Computed values

| crystal | symmetry | method | remark | result |
|---|---|---|---|---|
| Co5Pd3 | I4/mmm, No. 139 | EAM (force field) | - | elastic stiffness constant C44 93.52 GPa; νH 0.349 |
| Ni2AuCu | I-4m2 | EAM (force field) | - | elastic stiffness constant C44 61.60 GPa; νH 0.360; polycrystalline longitudinal elastic wave velocity vl 3.723 km/s; vt (polycrystal) 1.742 km/s; Debye temperature derived from elastic moduli 250.9 K |
| CaLaCo4As4 | P4/mmm, No. 123 | PET-OMat-S (machine-learned potential) | - | elastic stiffness constant C44 48.45 GPa; νH 0.286; polycrystalline longitudinal elastic wave velocity vl 4.537 km/s; vt (polycrystal) 2.486 km/s; Debye temperature derived from elastic moduli 320.8 K |
| LaRhAgGa2 | P4/nmm, No. 129 | PET-OMAD-S (machine-learned potential) | - | elastic stiffness constant C44 18.03 GPa; νH 0.396; polycrystalline longitudinal elastic wave velocity vl 3.554 km/s; vt (polycrystal) 1.472 km/s; Debye temperature derived from elastic moduli 184.4 K |
| Ge5C3 | I-42m, No. 121 | PET-OMAD-S+D3(BJ) (machine-learned potential) | - | elastic stiffness constant C44 131.9 GPa; max. Γ phonon freq. (computed cell) 689.7 1/cm; νH 0.212; hardness (Vickers, empirical estimate) 15.35 GPa; polycrystalline longitudinal elastic wave velocity vl 6.824 km/s; vt (polycrystal) 4.125 km/s |
| Nb2CoAl3 | P63/mmc, No. 194 | SevenNet-l3i5 (machine-learned potential) | - | elastic stiffness constant C44 74.57 GPa; νH 0.289; polycrystalline longitudinal elastic wave velocity vl 6.571 km/s; vt (polycrystal) 3.579 km/s; Debye temperature derived from elastic moduli 484.1 K |
| ZrMn6AlIn3Sn2 | P-6m2, No. 187 | PET-OMat-S (machine-learned potential) | - | elastic stiffness constant C44 44.31 GPa; max. Γ phonon freq. (computed cell) 323.3 1/cm; mixing energy relative to ZrMn6AlSn5 and ZrMn6AlIn5 in the P-6m2 structure 20.63 meV atom⁻¹; νH 0.230; polycrystalline longitudinal elastic wave velocity vl 4.503 km/s; vt (polycrystal) 2.666 km/s |
| Co5BSi2 | I4/mcm, No. 140 | SevenNet-l3i5 (machine-learned potential) | doubtful: the cell is unstable against strain in DFT | elastic stiffness constant C44 55.42 GPa; νH 0.335; polycrystalline longitudinal elastic wave velocity vl 6.734 km/s; vt (polycrystal) 3.355 km/s; Debye temperature derived from elastic moduli 520.4 K |
| Sc3PdO | I4/mcm, No. 140 | SevenNet-l3i5 (machine-learned potential) | - | elastic stiffness constant C44 28.55 GPa; νH 0.347; polycrystalline longitudinal elastic wave velocity vl 5.067 km/s; vt (polycrystal) 2.453 km/s; Debye temperature derived from elastic moduli 321.2 K |
| Ti6CuGa2 | P-62m, No. 189 | PET-MAD-S 1.6 (machine-learned potential) | - | elastic stiffness constant C44 65.91 GPa; νH 0.283; polycrystalline longitudinal elastic wave velocity vl 5.818 km/s; vt (polycrystal) 3.199 km/s; Debye temperature derived from elastic moduli 420.2 K |
| V4Mo | R-3m, No. 166 | PET-MAD-S 1.6 (machine-learned potential) | - | elastic stiffness constant C44 55.05 GPa; νH 0.370; polycrystalline longitudinal elastic wave velocity vl 5.461 km/s; vt (polycrystal) 2.478 km/s; Debye temperature derived from elastic moduli 346.0 K |
| TaRuCu2 | I4/mmm, No. 139 | PET-MAD-S 1.6 (machine-learned potential) | - | elastic stiffness constant C44 114.5 GPa; νH 0.375; polycrystalline longitudinal elastic wave velocity vl 4.550 km/s; vt (polycrystal) 2.035 km/s; Debye temperature derived from elastic moduli 286.2 K |
| Si2Ge | P43212, No. 96 | r2SCAN | - | elastic stiffness constant C44 66.76 GPa; νH 0.177; hardness (Vickers, empirical estimate) 9.898 GPa; polycrystalline longitudinal elastic wave velocity vl 6.684 km/s; vt (polycrystal) 4.188 km/s; Debye temperature derived from elastic moduli 513.9 K |
| Pd4Ni | I4/mmm, No. 139 | SevenNet-0 (machine-learned potential) | - | elastic stiffness constant C44 84.62 GPa; νH 0.363; polycrystalline longitudinal elastic wave velocity vl 4.639 km/s; vt (polycrystal) 2.153 km/s; Debye temperature derived from elastic moduli 295.1 K |
| BaIr2BAs | I4mm, No. 107 | PET-OMAD-S (machine-learned potential) | - | elastic stiffness constant C44 41.61 GPa; νH 0.248; polycrystalline longitudinal elastic wave velocity vl 3.936 km/s; vt (polycrystal) 2.277 km/s; Debye temperature derived from elastic moduli 282.2 K |
| AuPO4 | I-4, No. 82 | r2SCAN | - | elastic stiffness constant C44 34.79 GPa; νH 0.209; polycrystalline longitudinal elastic wave velocity vl 4.520 km/s; vt (polycrystal) 2.742 km/s; Debye temperature derived from elastic moduli 389.2 K |